Calculated properties

Formula; Symmetry; Case; Theory; Result
GaMn₃C; Pm3̄m; -; r²SCAN+DMFT at 600 K with a fixed double counting; "relative change in ρ at one-tenth of the assumed scattering rate 3 %; paramagnetic-state power factor at 600 K from dynamical mean-field theory 0.1 μW/(cm K²); κel (DMFT, PM phase, T = 600 K) 6.9 W/m·K"
Heusler Ni2MnSb; Fm-3m; -; r²SCAN+DMFT at 600 K with a fixed double counting; "relative change in ρ at one-tenth of the assumed scattering rate 24 %; paramagnetic-state power factor at 600 K from dynamical mean-field theory 4.9 μW/(cm K²); κel (DMFT, PM phase, T = 600 K) 12.5 W/m·K"
Sn₂Mn₃; Pnma; -; r²SCAN+DMFT at 600 K with a fixed double counting; "relative change in ρ at one-tenth of the assumed scattering rate 1 %; paramagnetic-state power factor at 600 K from dynamical mean-field theory 0.1 μW/(cm K²); electronic contribution to the thermal conductivity at 600 K (DMFT) 6.48 W/m·K"
MnFe5Al6; Cmmm; -; r²SCAN+DMFT at 600 K with a fixed double counting; "relative change in ρ at one-tenth of the assumed scattering rate 16 %; paramagnetic-state power factor at 600 K from dynamical mean-field theory 0.1 μW/(cm K²); κel (DMFT, PM phase, T = 600 K) 13.7 W/m·K"
Fe3Ge; Pm-3m; -; r²SCAN+DMFT at 600 K with a fixed double counting; "relative change in ρ at one-tenth of the assumed scattering rate 7 %; paramagnetic-state power factor at 600 K from dynamical mean-field theory 0.1 μW/(cm K²); κel (DMFT, PM phase, T = 600 K) 12.1 W/m·K"
Co₁₂Mn₅Y₂; R3̄m; j: 1.1, double counting: fixed, bands: r2scan, kelvin: 600; r²SCAN+DMFT at 600 K with J = 1.1 eV and a fixed double counting; "relative change in ρ at one-tenth of the assumed scattering rate 3 %; paramagnetic-state power factor at 600 K from dynamical mean-field theory 0.4 μW/(cm K²); κel (DMFT, PM phase, T = 600 K) 11.0 W/m·K"
NiMnSi₂; P2₁; -; r²SCAN+DMFT at 600 K with a fixed double counting; "relative change in ρ at one-tenth of the assumed scattering rate 39 %; electronic contribution to the thermal conductivity at 600 K (DMFT) 4.6 W/m·K"
Ga₆Fe₆Mn; Immm; -; r²SCAN+DMFT at 600 K with a fixed double counting; "relative change in ρ at one-tenth of the assumed scattering rate 4 %; paramagnetic-state power factor at 600 K from dynamical mean-field theory 0.1 μW/(cm K²); κel (DMFT, PM phase, T = 600 K) 9.0 W/m·K"
GaFe; R3̄m; -; r²SCAN+DMFT at 600 K with a fixed double counting; "relative change in ρ at one-tenth of the assumed scattering rate 0.00 %; paramagnetic-state power factor at 600 K from dynamical mean-field theory 0.2 μW/(cm K²); κel (DMFT, PM phase, T = 600 K) 7.5 W/m·K"
Ti₄CrN₅; I4/mmm; double counting: fixed, bands: r2scan, kelvin: 600; r²SCAN+DMFT at 600 K with a fixed double counting; relative change in ρ at one-tenth of the assumed scattering rate 51 %
Ni₄Fe₅; I4/mmm; double counting: fixed, bands: r2scan, kelvin: 600; r²SCAN+DMFT at 600 K with a fixed double counting; "relative change in ρ at one-tenth of the assumed scattering rate 6 %; paramagnetic-state power factor at 600 K from dynamical mean-field theory 0.1 μW/(cm K²); κel (DMFT, PM phase, T = 600 K) 17.9 W/m·K"